Calculated properties

compound  symmetry  functional  result
GaNbTiN  P-6m2  DFT (r2SCAN)  ΔHf -1.1 eV per atom
Sn4InCu  C2/c  DFT (r2SCAN)  5s orbital population per Sn atom (occupied states) 1.7; EF-referenced center of mass of the occupied Sn 5s partial DOS -6.71 eV; 5p orbital population per Sn atom (occupied states) 2.4; EF-referenced center of mass of the occupied Sn 5p partial DOS -3.36 eV
CaSrBa2  Cmmm  DFT (r2SCAN)  electronic DOS at the Fermi energy 0.86 per eV per atom
elpasolite FeNaRb2F6  -  r2SCAN+U  m*_DOS (electrons) 32 m_0; Nc at room temperature 4.5e+21 per cm³; E(next same-spin CB) − E(lowest CB) 0.00 eV; hole eff. mass 10 m_0; m*_DOS,h 10 m_0; NV (300 K) 8.1e+20 per cm³